Computed values

At the RPBE on rescaled r2SCAN geometries level, one O atom captured by the Si monovacancy in hexagonal TaSi₂ (P6₂22) (O adjacent to 1 Si) (remark: not checked against measurements) shows a ZPE-uncorrected E_bind(O_i–vacancy) with attraction taken as positive of 1.65 eV and a vacancy trap binding energy for the oxygen interstitial (attraction positive, r2SCAN ZPVE included) of 1.66 eV.